Computed values

compound & symmetry & theory & enthalpy of formation [eV per atom] \\
\hline
TiWSi & P-62m & DFT-r2SCAN & -0.49 \\
Cs$_3$Tl(TeO$_3$)$_2$ & P-3 & DFT-HSE06 & -1.30 \\
NdRbTe4 & P4/nbm, tetragonal & r2SCAN+rVV10 & -1.15 \\
Sr$_2$Pd$_3$As$_3$ & Cmcm & DFT-r2SCAN & -0.76 \\
ordered LiSn$_{0.5}$Si$_{0.5}$S$_2$ & I-42m & HSE06+D3 & -1.03 \\
ordered Hf$_{0.5}$Ti$_{1.5}$Sb & I4mm & DFT-r2SCAN & -0.55 \\
CdIn$_2$GeN$_4$ & Pmn2$_1$ & r2SCAN+rVV10 & -0.16 \\
Y16Bi15MnO48 & P1 & DFT-r2SCAN & -2.54 \\
Mo$_2$O$_3$ & R-3c & DFT-r2SCAN & -1.89 \\
CaSc8In23 & P4/mmm & DFT-r2SCAN & -0.40 \\
PrCrGe$_3$ & P6$_3$/mmc & DFT-r2SCAN & -0.44 \\
Ni5Ga3 & Cmmm & DFT-r2SCAN & -0.36 \\
Sr4RhO6 & R-3c & DFT-r2SCAN & -2.51 \\
Sc$_3$GaO & Pm-3m & DFT-r2SCAN & -1.64 \\
ScSiO & P4/nmm & DFT-r2SCAN & -2.20 \\
Dy$_2$Se$_2$S & Immm & r2SCAN+rVV10 & -2.24 \\